Computed values

1. non-crystalline SiO2 bearing 4.1 surface OH groups per nm², reaction (O)2Si(SiCl3)Cl* + H2O → (O)2Si(SiCl3)(OH)* + HCl (co-reactant's ligand exchange; following O-H* + Si2Cl6 → O-Si(SiCl3)Cl2* + HCl and then O-H* + O-Si(SiCl3)Cl2* → (O)2Si(SiCl3)Cl* + HCl; the grafted Si is bonded to two O of the surface; SiCl3 = trichlorosilyl), cell area 1.45 nm²: transition-state theory on r²SCAN+rVV10 (remark: this method missed its lab check on barriers; a higher saddle may lie on the way; one patch of a glass that a learned potential made) log10 of the pseudo-first-order rate constant (s⁻¹) for reaction of a free site with the gas at 1 Torr and 100 °C -1.0, log10 of the pseudo-first-order rate constant (s⁻¹) for reaction of a free site with the gas at 1 Torr and 200 °C -0.5, log10 of the pseudo-first-order rate constant (s⁻¹) for reaction of a free site with the gas at 1 Torr and 300 °C -0.2, log10 of the pseudo-first-order rate constant (s⁻¹) for reaction of a free site with the gas at 1 Torr and 400 °C 0.0, lg(k/s⁻¹) for passage over the barrier from the adsorbed state at 100 °C 2.4, lg(k/s⁻¹) for passage over the barrier from the adsorbed state at 200 °C 4.2
2. hydroxylated α-Al2O3(0001) slab carrying 15.3 bridging OH groups per square nanometre, reaction O-H* + Si3H8 → O-SiH2(SiH3)* + SiH4 (first ligand exchange), cell area 1.37 nm²: transition-state theory on HSE06-D3(BJ)//r²SCAN+rVV10 (remark: r2SCAN+rVV10 missed its lab check on barriers; this method's largest rise lies between other states) log10 of the pseudo-first-order rate constant (s⁻¹) for reaction of a free site with the gas at 1 Torr and 100 °C -9.9, log10 of the pseudo-first-order rate constant (s⁻¹) for reaction of a free site with the gas at 1 Torr and 200 °C -7.9, log10 of the pseudo-first-order rate constant (s⁻¹) for reaction of a free site with the gas at 1 Torr and 300 °C -6.5, log10 of the pseudo-first-order rate constant (s⁻¹) for reaction of a free site with the gas at 1 Torr and 400 °C -5.5, lg(k/s⁻¹) for passage over the barrier from the adsorbed state at 100 °C -6.4, lg(k/s⁻¹) for passage over the barrier from the adsorbed state at 200 °C -2.6